Computed values

Pb2SnS3 [Immm, orthorhombic], (0 0 1) face, 12.4 Å thick layer by GGA-PBEsol -> surface energy 0.36 J/m2
AuSnBi [F-43m], (110) surface, 9.7 Å film by HSE06 (remark: doubtful: it includes the strain energy of another functional's geometry) -> surface energy 0.43 J/m2
ThCr2Si2-type BaRu2As2, (1 0 1) face, 3.9 Å thick layer by GGA-PBEsol -> surface energy 1.40 J/m2
Hf8Al [I4/mmm], (001) surface, 4.3 Å film by GGA-PBEsol -> surface energy 1.71 J/m2
CoPSe [Pbca], (001) surface, 11.1 Å film by WC (remark: doubtful: it includes the strain energy of another functional's geometry) -> surface energy 0.85 J/m2
Pb4SnS4Te [R3m], (11-20) surface, 8.5 Å film by rSCAN (remark: doubtful: it includes the strain energy of another functional's geometry) -> surface energy 0.25 J/m2
TiMo4 [R-3m, rhombohedral], (0001) face, 9.1 Å thick layer by optB86b-vdW (remark: doubtful: it includes the strain energy of another functional's geometry) -> surface energy 3.11 J/m2
ordered Mg0.5Zn0.5O [Pmmn, orthorhombic], (1 0 0) face, 7.5 Å thick layer by LDA (remark: doubtful: it includes the strain energy of another functional's geometry) -> surface energy 2.45 J/m2
Hf2WIrO8 [Cmm2], (100) surface, 10.2 Å film by GGA-PBEsol (remark: doubtful: the cell isn't fully relaxed) -> surface energy 1.72 J/m2
Fe2HfSi2 [Pbcm, orthorhombic], (0 1 0) face, 10.4 Å thick layer by SevenNet-l3i5 (machine-learned potential) -> surface energy 2.31 J/m2
CdZn4Se2Te3 [Cm, monoclinic], (0 1 0) face, 4.2 Å thick layer by vdW-DF2 (remark: doubtful: it includes the strain energy of another functional's geometry) -> surface energy 0.23 J/m2
HfIrCoIn [F-43m], (110) surface, 6.7 Å film by r²SCAN (remark: doubtful: it includes the strain energy of another functional's geometry) -> surface energy 1.92 J/m2
SrCuCo2F8 [Cmmm, orthorhombic], (0 1 0) face, 10.8 Å thick layer by PBEsol+U (remark: doubtful: it includes the strain energy of another functional's geometry) -> surface energy 0.43 J/m2
Cu2SiS3 [Imm2], (010) surface, 10.8 Å film by r²SCAN -> surface energy 0.33 J/m2
La2OS2 [Cmc2_1, orthorhombic], (0 1 0) face, 15.3 Å thick layer by r²SCAN -> surface energy 0.87 J/m2
CrAl4 [I4/m, tetragonal], (0 0 1) face, 10.3 Å thick layer by SevenNet-l3i5 (machine-learned potential) -> surface energy 1.33 J/m2
MgScCu2 [Fm-3m, cubic], (1 1 0) face, 4.5 Å thick layer by GGA-PBEsol -> surface energy 1.32 J/m2
CoSn2 [I4/mcm], (101) surface, 6.1 Å film by GGA-PBEsol -> surface energy 0.95 J/m2
L10 VRh, (1 0 1) face, 6.5 Å thick layer by MS-B86bl -> surface energy 2.55 J/m2
Hf3TaNb2C6 [C2/m, monoclinic], (0 1 0) face, 9.6 Å thick layer by r2SCAN+SOC (remark: doubtful: it includes the strain energy of another functional's geometry) -> surface energy 3.53 J/m2
ordered InP0.25As0.75 [R-3m, rhombohedral], (11-20) face, 7.9 Å thick layer by GGA-PBEsol -> surface energy 0.61 J/m2
WIrO4 [Cmmm], (010) surface, 10.0 Å film by PET-OMat-S (machine-learned potential) -> surface energy 1.19 J/m2
La3Cu [Imm2, orthorhombic], (1 0 0) face, 7.2 Å thick layer by HISS (remark: doubtful: it includes the strain energy of another functional's geometry) -> surface energy 0.81 J/m2
ordered Ta0.5Nb0.5N [P-62m, hexagonal], (10-10) face, 10.3 Å thick layer by r2SCAN+SOC (remark: doubtful: it includes the strain energy of another functional's geometry) -> surface energy 3.31 J/m2
AgZn2AlSe4 [I-42m, tetragonal], (1 0 0) face, 14.4 Å thick layer by HISS (remark: doubtful: it includes the strain energy of another functional's geometry) -> surface energy 0.64 J/m2
SrPtTeO6 [P312, trigonal], (11-20) face, 10.5 Å thick layer by HSE06 -> surface energy 1.56 J/m2
BaPtNiAl5 [Imm2], (100) surface, 4.1 Å film by GGA-PBEsol -> surface energy 1.29 J/m2
ordered Cd0.5Hg0.5S [Pna2_1, orthorhombic], (1 0 0) face, 7.2 Å thick layer by LDA (remark: doubtful: it includes the strain energy of another functional's geometry) -> surface energy 0.45 J/m2
TaFeB [P-62m, hexagonal], (10-10) face, 5.1 Å thick layer by r²SCAN (remark: doubtful: it includes the strain energy of another functional's geometry) -> surface energy 3.55 J/m2
Zr2Pt2GaBi [I-42d, tetragonal], (1 1 0) face, 4.5 Å thick layer by MS0 (remark: doubtful: it includes the strain energy of another functional's geometry) -> surface energy 1.61 J/m2
LaRuIrP2 [P4/nmm, tetragonal], (1 0 0) face, 8.4 Å thick layer by GGA-PBEsol -> surface energy 1.62 J/m2
ordered Sr0.25Ca0.75Cu [P3m1, trigonal], (11-20) face, 6.2 Å thick layer by r²SCAN -> surface energy 0.79 J/m2